Calculations on Al on Zr's site near the interface of amorphous ZrO2 on amorphous Al2O3 (1.3 Å into the amorphous ZrO2 from interface 1, at a site bonded to 7 O) with DFT-HSE06 (remark: one site in one model; involves a charge at which the stack's own anions bond to each other; not converged with the cell's size; this method missed its lab check; includes rebonding) yield a vertical level above valence band of amorphous ZrO2 (charge +2 to +1) of 2.89 eV, a relaxation energy after the vertical transition (charge +2 to +1) of 1.79 eV and a mass-weighted displacement ΔQ between the charge states (+2/+1) of 13.7 amu^½ Å.